{"formula": "PbC12N4H10Cl2", "sg": "#2", "xc": "r2SCAN + spin-orbit coupling", "undoped conductivity over relaxation time (best conducting, 900 K) [×10¹⁸ per Ω m s]": 4.2e-05, "undoped conductivity over relaxation time (second, 900 K) [×10¹⁸ per Ω m s]": 2.5e-05, "undoped conductivity over relaxation time (third, 900 K) [×10¹⁸ per Ω m s]": 2.3e-05}
{"formula": "Si2Te", "sg": "#63", "xc": "r2SCAN + spin-orbit coupling", "remark": "The undoped crystal's own electrons and holes change the coefficient by 10 μV/K or more up to 10²⁰ per cm³ at 300 K, up to 10²⁰ at 600 K and up to 10²⁰ at 900 K, and the second set's often at heavier doping and lower temperature too. Those values, of which some even have their sign reversed, hang on the overlap, and on giving electrons and holes the same relaxation time. r2SCAN can close a real gap. HSE06 gives these bands a gap of 0.05 eV", "undoped Seebeck coefficient (600 K) [μV/K]": -9}
{"formula": "Au2Er", "sg": "#139", "xc": "r2SCAN0", "formation energy [eV per atom]": -0.96}
{"formula": "silver monofluorophosphate", "sg": "#15", "case": "Cd_Ag, Wyckoff site 4a, (x, y, z) = (0, 0, 0), atomic chemical potentials minimizing the defect formation energy", "xc": "r2SCAN with HSE06 band edges", "remark": "further charges may be stable", "formation energy with Fermi level at valence band top (charge +1) [eV]": -0.73}
{"formula": "non-crystalline Zr18.18Al18.18O63.64", "case": "Cr_Al, mean across sites", "xc": "DFT-HSE06", "remark": "this method missed its lab check; a learned potential made the glass; only 3 of 6 sites gave a value; often inside a band", "vertical level above valence band (charge +1 to +2) [eV]": -0.24, "vertical level below conduction band (charge +1 to +2) [eV]": 5.72}
{"formula": "Y2Co3Ga5", "sg": "Ibam", "xc": "r2SCAN + spin-orbit coupling", "orbital moments (spins along c, Y) [μB]": 0.003, "orbital moments (spins along a, Y) [μB]": -0.004}
{"formula": "Pd8Fe2Ti", "sg": "#12", "xc": "r2SCAN + spin-orbit coupling", "orbital moments (spins along b, Fe) [μB]": 0.059, "orbital moments (spins along [0.47 0 1], Ti) [μB]": -0.004, "orbital moments (spins along [0.47 0 1], Fe) [μB]": 0.064}
{"formula": "ZnAgNaF4", "sg": "#74", "case": "Zn_Na", "xc": "r2SCAN with HSE06 band edges", "remark": "further charges may be stable", "transition level below conduction band (+1/-1) [eV]": 0.28}